Calculated properties

formula, system, method, remark, result
aqueous reaction in which H2O2 oxidizes the germanium cluster model GeH(GeH3)2-H at its Ge–H bond, "2 extra explicit waters, c(etchant) = 1 mol/L, oxidation in one step", ωB97M-V/SMD//B3LYP-D4, "this method missed its lab check; probably too high, as this functional overestimates saddles with a long O-O bond", "electronic energy of the transition state relative to the separated reactants (Ge-O forms, H-O forms, Ge-H breaks, O-O breaks and 3 H transfers) 120.5 kJ/mol"
the aqueous oxidation of the Si-H bond of Si-H on the dimer of a nine-atom cage cut from Si(100) and capped with H (a cluster model of silicon) by peracetic acid, "3 further explicit waters, etchant at 1 mol/L, one-step oxidation", ωB97M-V/SMD//B3LYP-D4, "this method missed its lab check; probably too high, as this functional overestimates saddles with a long O-O bond", "electronic energy of the transition state relative to the separated reactants (Si-O forms, H-O forms, Si-H breaks, O-O breaks and 2 H transfers) 96.2 kJ/mol"